First-principles data

WMoS2Te2 in P-6m2 (+1% uniaxial strain along [0001]) was studied in PBE+D3(BJ), where its V/N equals 20.6 Å3/atom. Within DFT (PBE), Ti8Al2C3N3 in #156 is found to have a V/N of 11.8 Å3/atom. CoNi3Si4 in Pm was studied in GFN1-xTB (tight binding), where its V/N equals 13.3 Å3/atom. FeCo2Pt in #25 was studied in PET-OMat-S (machine-learned potential), where its V/N equals 12.4 Å3/atom. Y2GaAlAs4 in #8 was studied in DFT (PBEsol), where its V/N equals 27.8 Å3/atom. Nb2ZrO6 in #71 was studied in SevenNet-l3i5 (machine-learned potential), where its V/N equals 11.0 Å3/atom. Ga3SbAs2 in #156 was studied in DFT (PBE), where its V/N equals 25.8 Å3/atom. Within GFN1-xTB (tight binding), Ga4NPAs2 in #82 is found to have a V/N of 20.3 Å3/atom. TaNbCN in #123 was studied in DFT (PBE), where its V/N equals 11.0 Å3/atom. Within PET-OMat-S (machine-learned potential), Ba2LaSbO6 in #12 is found to have a V/N of 16.6 Å3/atom. Within DFT (r2SCAN), PtCu5 in #12 (-0.5% uniaxial strain along [001]) is found to have a V/N of 12.2 Å3/atom. GaAlN2 in #26 (-3% uniaxial strain along [010]) was studied in DFT (PBE), where its V/N equals 11.0 Å3/atom. Ni2ZnGa in Pmm2 (-0.75% uniaxial strain along [001]) was studied in DFT (PBE), where its V/N equals 12.3 Å3/atom. Na2PbO2 in #15 was studied in MACE-MPA-0 (machine-learned potential), where its V/N equals 20.4 Å3/atom. Within DFT (PBE), ScAgO3 in #185 is found to have a V/N of 12.6 Å3/atom. Ta2VN3 in #174 (-1.5% biaxial strain in the (0001) plane) was studied in PET-OMat-S (machine-learned potential), where its V/N equals 10.6 Å3/atom.